formula; system; theory; remark; result
the aqueous cleavage of the Si-H bond of SiF3-H by F⁻; 3 further explicit waters, etchant at 1 mol/L, an alternative to the lowest path found, associative path; ωB97M-V/C-PCM//B3LYP-D4; "this method missed its lab check; rough, as a constrained structure stands in for a saddle"; Gibbs energy barrier at 25 °C (largest rise from the reactants or any minimum reached first) 86.4 kJ/mol
HF2⁻ attack on cluster-modeled low-k organosilicate (Si(CH3)2(OH)-OSiH3) in water with Si-O bond rupture; 3 further explicit waters, etchant at 1 mol/L, associative path; LC-ωPBE-D3(BJ)/SMD//B3LYP-D4; this method missed its lab check; "Gibbs energy barrier at 25 °C (largest rise from the reactants or any minimum reached first) 76.7 kJ/mol; log10 of the Eyring rate per bond in s⁻¹ (25 °C, 1 mol/L of etchant) -0.6"
the aqueous cleavage of the Si-Si bond of SiH2(OH)-SiH2OH (a cluster model of silicon) by HF2⁻; 3 further explicit waters, etchant at 1 mol/L, an alternative to the lowest path found, associative path; ωB97M-V/SMD//B3LYP-D4; this method missed its lab check; Gibbs energy barrier at 25 °C (largest rise from the reactants or any minimum reached first) 70.6 kJ/mol
the aqueous cleavage of the Ge-O bond of Ge(OH)3-OSiH3 (a cluster model of SiGe's oxide) by water; 3 further explicit waters, in pure water, an alternative to the lowest path found, associative path; r2SCAN-D4/SMD//B3LYP-D4; this method missed its lab check; Gibbs energy barrier at 25 °C (largest rise from the reactants or any minimum reached first) 38.2 kJ/mol
Si(GeH3)F2-H + H2O (aqueous Si-H cleavage, SiGe cluster model); 3 further explicit waters, in pure water, an alternative to the lowest path found, associative path; PBE0-D3(BJ)/SMD//B3LYP-D4; "this method missed its lab check; rough, as a constrained structure stands in for a saddle"; Gibbs energy barrier at 25 °C (largest rise from the reactants or any minimum reached first) 61.3 kJ/mol
H3PO4-assisted Si-O hydrolysis step in aqueous etching of SiO2 (modeled by the Si(OSiH3)F2-OSiH3 cluster); 3 further explicit waters, etchant at 1 mol/L, associative path; r2SCAN-D4/SMD//B3LYP-D4; this method missed its lab check; "Gibbs energy barrier at 25 °C (largest rise from the reactants or any minimum reached first) 50.3 kJ/mol; log10 of the Eyring rate per bond in s⁻¹ (25 °C, 1 mol/L of etchant) 4.0"
Si–O bond cleavage in the silicon oxynitride cluster model Si(NHSiH3)2(OH)-OSiH3 by HF2⁻ in aqueous solution; 3 further explicit waters, etchant at 1 mol/L, associative path; PBE0-D3(BJ)/SMD//B3LYP-D4; this method missed its lab check; "Gibbs energy barrier at 25 °C (largest rise from the reactants or any minimum reached first) 53.4 kJ/mol; log10 of the Eyring rate per bond in s⁻¹ (25 °C, 1 mol/L of etchant) 3.4"
aqueous oxidation of the Si-Si bond of Si(OH)-Si under the dimer of a nine-atom cage cut from Si(100) and capped with H (a cluster model of silicon) by HO2⁻; 3 further explicit waters, etchant at 1 mol/L, multistep oxidation; LC-ωPBE-D3(BJ)/SMD//B3LYP-D4; this method missed its lab check; "Gibbs energy barrier at 25 °C (largest rise from the reactants or any minimum reached first) 58.1 kJ/mol; log10 of the Eyring rate per bond in s⁻¹ (25 °C, 1 mol/L of etchant) 2.6"
the aqueous cleavage of the Hf-O bond of HfF3-OSi(OH)3 (a cluster model of a silicate of Hf) by H3PO4; 3 further explicit waters, etchant at 1 mol/L, a path on which the metal first binds the new group; r2SCAN-D4/SMD//B3LYP-D4; "this method missed its lab check; rough, as its top isn't a saddle; the metal has fewer neighbors than in many solids, so may react far more easily than its film; the metal may hold too few waters; ωB97M-V's barriers on metals are below measured ones; forms with a further bridge, which can be much lower, were left out"; "Gibbs energy barrier at 25 °C (largest rise from the reactants or any minimum reached first) 59.3 kJ/mol; log10 of the Eyring rate per bond in s⁻¹ (25 °C, 1 mol/L of etchant) 2.4"
wet-etch step in which H2SO4 in water breaks the Ga-N bond of the GaN cluster model Ga(OH)2(H2O)-NHGa(OH)2(H2O); 3 further explicit waters, etchant at 1 mol/L, its parts already together, a path on which the metal first binds the new group; ωB97M-V/SMD//B3LYP-D4; "this method missed its lab check; the metal has fewer neighbors than in many solids, so may react far more easily than its film; the metal may hold too few waters; ωB97M-V's barriers on metals are below measured ones; forms with a further bridge, which can be much lower, were left out"; "Gibbs energy barrier at 25 °C (largest rise from the reactants or any minimum reached first) 64.8 kJ/mol; log10 of the Eyring rate per bond in s⁻¹ (25 °C, 1 mol/L of preassociated etchant) 1.4"
Si-Si cleavage step of SiGeSn etching by aqueous HF (modeled with the Si(SiH3)(SnH3)(OH)-SiH3 cluster); 3 further explicit waters, etchant at 1 mol/L, associative path; ωB97M-V/SMD//B3LYP-D4; "this method missed its lab check; a structure keeps a stray imaginary mode"; "Gibbs energy barrier at 25 °C (largest rise from the reactants or any minimum reached first) 94.1 kJ/mol; log10 of the Eyring rate per bond in s⁻¹ (25 °C, 1 mol/L of etchant) -3.7; log10 of the second-order Eyring rate constant per bond in L mol⁻¹ s⁻¹ (25 °C, dilute limit) -3.7"
Si–Ge bond oxidation reaction between SiH2(GeH3)-GeH3 (cluster representation of SiGe) and the aqueous H2O2/HF system; 3 further explicit waters, etchant at 1 mol/L, its parts already together, one-step oxidation; PBE0-D3(BJ)/SMD//B3LYP-D4; "this method missed its lab check; ωB97M-V's barriers for Ge and SiGe are far above those from measured etch rates"; "Gibbs energy barrier at 25 °C (largest rise from the reactants or any minimum reached first) 113.7 kJ/mol; log10 of the Eyring rate per bond in s⁻¹ (25 °C, 1 mol/L of preassociated etchant) -7.1"
cleavage of the Y–O bond by aqueous OH⁻ in the YCl2(H2O)-OY(OH)2(H2O) cluster model of Y2O3; 3 further explicit waters, etchant at 1 mol/L, hydrolysis; ωB97M-V/SMD//B3LYP-D4; "this method missed its lab check; rough, as its top isn't a saddle; the metal has fewer neighbors than in many solids, so may react far more easily than its film; the metal may hold too few waters; ωB97M-V's barriers on metals are below measured ones; forms with a further bridge, which can be much lower, were left out"; "Gibbs energy barrier at 25 °C (largest rise from the reactants or any minimum reached first) 56.6 kJ/mol; log10 of the Eyring rate per bond in s⁻¹ (25 °C, 1 mol/L of etchant) 2.9"
oxidation of the Si–Ge bond in the SiGe cluster model SiH(SiH3)2-GeH3 by H2O2 in aqueous solution; 3 further explicit waters, etchant at 1 mol/L, multistep oxidation; PBE0-D3(BJ)/SMD//B3LYP-D4; "this method missed its lab check; ωB97M-V's barriers for Ge and SiGe are far above those from measured etch rates"; "Gibbs energy barrier at 25 °C (largest rise from the reactants or any minimum reached first) 122.9 kJ/mol; log10 of the Eyring rate per bond in s⁻¹ (25 °C, 1 mol/L of etchant) -8.7"
cleavage of the Si–N bond by aqueous OH⁻ in the Si(OH)3-NHCH3 cluster model of SiCN; 3 further explicit waters, etchant at 1 mol/L, an alternative to the lowest path found, associative path; PBE0-D3(BJ)/SMD//B3LYP-D4; "this method missed its lab check; ωB97M-V's Si-N barriers are far below those from measured etch rates"; Gibbs energy barrier at 25 °C (largest rise from the reactants or any minimum reached first) 57.5 kJ/mol
wet-chemical oxidation of the germanium–tin bond in GeF3–SnH3 (GeSn cluster model) by aqueous peracetic acid; 3 further explicit waters, etchant at 1 mol/L, multistep oxidation; LC-ωPBE-D3(BJ)/SMD//B3LYP-D4; this method missed its lab check; "Gibbs energy barrier at 25 °C (largest rise from the reactants or any minimum reached first, even off the path) 109.1 kJ/mol; log10 of the Eyring rate per bond in s⁻¹ (25 °C, 1 mol/L of etchant) -6.3"
the aqueous cleavage of the Si-Si bond of Si(OH)-Si at a corner of a ten-atom cage cut from silicon and capped with H, as on a (111) face (a cluster model of silicon) by OH⁻; 3 further explicit waters, etchant at 1 mol/L, direct path with no adduct; PBE0-D3(BJ)/SMD//B3LYP-D4; "this method missed its lab check; a lower path may exist"; "Gibbs energy barrier at 25 °C (largest rise from the reactants or any minimum reached first) 88.2 kJ/mol; log10 of the Eyring rate per bond in s⁻¹ (25 °C, 1 mol/L of etchant) -2.7"
aqueous cleavage of the Si-Si bond of SiH2-SiH2 in the ring SiH2(SiH2)3 (a cluster model of amorphous silicon) by HF; 3 further explicit waters, etchant at 1 mol/L, an alternative to the lowest path found, associative path; LC-ωPBE-D3(BJ)/SMD//B3LYP-D4; this method missed its lab check; Gibbs energy barrier at 25 °C (largest rise from the reactants or any minimum reached first) 97.2 kJ/mol
H3PO4-assisted Ge-Si hydrolysis step in aqueous etching of SiGe (modeled by the GeH2(SiH3)-SiH3 cluster); 3 further explicit waters, etchant at 1 mol/L, direct path with no adduct; LC-ωPBE-D3(BJ)/SMD//B3LYP-D4; "this method missed its lab check; ωB97M-V's barriers for Ge and SiGe are far above those from measured etch rates"; "Gibbs energy barrier at 25 °C (largest rise from the reactants or any minimum reached first) 210.8 kJ/mol; log10 of the Eyring rate per bond in s⁻¹ (25 °C, 1 mol/L of etchant) -24.1"
wet-etch step in which NH3 in water breaks the Ge-Si bond of the SiGe cluster model Ge(SiH3)(OH)2-SiH3; 3 further explicit waters, etchant at 1 mol/L, an alternative to the lowest path found, associative path; ωB97M-V/SMD//B3LYP-D4; "this method missed its lab check; ωB97M-V's barriers for Ge and SiGe are far above those from measured etch rates"; Gibbs energy barrier at 25 °C (largest rise from the reactants or any minimum reached first) 141.6 kJ/mol
wet-etch step in which HF in water breaks the Ge-Si bond of the SiGe cluster model GeH(OH)2-SiH3; 3 further explicit waters, etchant at 1 mol/L, associative path; PBE0-D3(BJ)/SMD//B3LYP-D4; "this method missed its lab check; ωB97M-V's barriers for Ge and SiGe are far above those from measured etch rates"; "Gibbs energy barrier at 25 °C (largest rise from the reactants or any minimum reached first) 150.9 kJ/mol; log10 of the Eyring rate per bond in s⁻¹ (25 °C, 1 mol/L of etchant) -13.6"
Sc–O bond cleavage in ScF2(H2O)-OSc(OH)2(H2O) (a cluster model of Sc2O3) by F⁻ in aqueous solution; 3 further explicit waters, etchant at 1 mol/L, an alternative to the lowest path found, a path on which the metal first binds the new group; ωB97M-V/SMD//B3LYP-D4; "this method missed its lab check; the metal has fewer neighbors than in many solids, so may react far more easily than its film; the metal may hold too few waters; ωB97M-V's barriers on metals are below measured ones; forms with a further bridge, which can be much lower, were left out"; Gibbs energy barrier at 25 °C (largest rise from the reactants or any minimum reached first) 55.6 kJ/mol
aqueous cleavage of the Si-C bond of SiF-CH2 at a corner of the cage Si4(CH2)6, whose other corners bear H (a cluster model of SiC) by HF2⁻; 3 further explicit waters, etchant at 1 mol/L, an alternative to the lowest path found, direct path with no adduct; LC-ωPBE-D3(BJ)/SMD//B3LYP-D4; this method missed its lab check; Gibbs energy barrier at 25 °C (largest rise from the reactants or any minimum reached first) 180.8 kJ/mol
rupture of the Si–N linkage of Si(NH2)2(OH)–NHSiH3 (a molecular model of silicon nitride) by HF and H3O⁺ acting together in water; 3 further explicit waters, etchant at 1 mol/L, its parts already together, associative path; r2SCAN-D4/SMD//B3LYP-D4; "this method missed its lab check; probably overstates the barrier, as another protonated group would leave first; ωB97M-V's Si-N barriers are far below those from measured etch rates"; "Gibbs energy barrier at 25 °C (largest rise from the reactants or any minimum reached first) 31.8 kJ/mol; log10 of the Eyring rate per bond in s⁻¹ (25 °C, 1 mol/L of preassociated etchant) 7.2"
the aqueous cleavage of the Sc-O bond of Sc(OH)2(H2O)-OSc(OH)2(H2O) (a cluster model of Sc2O3) by water; 3 further explicit waters, in pure water, hydrolysis; r2SCAN-D4/SMD//B3LYP-D4; "this method missed its lab check; the metal has fewer neighbors than in many solids, so may react far more easily than its film; the metal may hold too few waters; ωB97M-V's barriers on metals are below measured ones; forms with a further bridge, which can be much lower, were left out"; "Gibbs energy barrier at 25 °C (largest rise from the reactants or any minimum reached first) 38.0 kJ/mol; log10 of the Eyring rate per bond in s⁻¹ (25 °C, in pure water) 6.1"
aqueous cleavage of the Si-C bond of Si(OH)3-CH2NH2 (a cluster model of a low-k film, as made or after a plasma) by OH⁻; 3 further explicit waters, etchant at 1 mol/L, associative path; DLPNO-CCSD(T)/CBS//B3LYP-D4 plus ωB97M-V/SMD solvation; this method missed its lab check; "Gibbs energy barrier at 25 °C (largest rise from the reactants or any minimum reached first) 102.9 kJ/mol; log10 of the Eyring rate per bond in s⁻¹ (25 °C, 1 mol/L of etchant) -5.2"
wet chemical oxidation of the Si-Si bond of Si(SiH3)2(OH)-SiH3 (Si cluster model) with aqueous Cl2; 3 further explicit waters, etchant at 1 mol/L, one-step oxidation; r2SCAN-D4/SMD//B3LYP-D4; this method missed its lab check; "Gibbs energy barrier at 25 °C (largest rise from the reactants or any minimum reached first) 39.2 kJ/mol; log10 of the Eyring rate per bond in s⁻¹ (25 °C, 1 mol/L of etchant) 5.9"
Si-Si bond-breaking attack of OH⁻(aq) on the Si(OH)3-SiH3 cluster model of silicon; 6 further explicit waters, etchant at 1 mol/L, associative path; r2SCAN-D4/SMD//B3LYP-D4; this method missed its lab check; "Gibbs energy barrier at 25 °C (largest rise from the reactants or any minimum reached first) 57.2 kJ/mol; log10 of the Eyring rate per bond in s⁻¹ (25 °C, 1 mol/L of etchant) 2.8"
the aqueous cleavage of the Sn-O bond of Sn(OH)3-OSn(OH)3 (a cluster model of SnO2) by HF; 2 further explicit waters, etchant at 1 mol/L, an alternative to the lowest path found, a path on which the metal first binds the new group; LC-ωPBE-D3(BJ)/SMD//B3LYP-D4; "this method missed its lab check; the metal has fewer neighbors than in many solids, so may react far more easily than its film; the metal may hold too few waters; ωB97M-V's barriers on metals are below measured ones; forms with a further bridge, which can be much lower, were left out"; Gibbs energy barrier at 25 °C (largest rise from the reactants or any minimum reached first) 44.6 kJ/mol
Si–N bond cleavage in the silicon nitride cluster model Si(NH2)3-NHSiH3 by two HF molecules in aqueous solution; 3 further explicit waters, etchant at 1 mol/L, its parts already together, associative path; LC-ωPBE-D3(BJ)/SMD//B3LYP-D4; "this method missed its lab check; probably overstates the barrier, as another protonated group would leave first; ωB97M-V's Si-N barriers are far below those from measured etch rates"; "Gibbs energy barrier at 25 °C (largest rise from the reactants or any minimum reached first) 50.5 kJ/mol; log10 of the Eyring rate per bond in s⁻¹ (25 °C, 1 mol/L of preassociated etchant) 4.0"
Si–H oxidation reaction between SiH3-H and H2O2 in water; 3 further explicit waters, etchant at 1 mol/L, one-step oxidation; ωB97M-V/SMD//B3LYP-D4; this method missed its lab check; "Gibbs energy barrier at 25 °C (largest rise from the reactants or any minimum reached first) 141.4 kJ/mol; log10 of the Eyring rate per bond in s⁻¹ (25 °C, 1 mol/L of etchant) -12.0; log10 of the second-order Eyring rate constant per bond in L mol⁻¹ s⁻¹ (25 °C, dilute limit) -12.0"
cleavage of the Si–O bond by aqueous OH⁻ in the SiF3-OSi(OH)2F cluster model of SiO2; 3 further explicit waters, etchant at 1 mol/L, an alternative to the lowest path found, associative path; ωB97M-V/C-PCM//B3LYP-D4; "this method missed its lab check; the vibrations don't confirm a saddle"; Gibbs energy barrier at 25 °C (largest rise from the reactants or any minimum reached first) 78.0 kJ/mol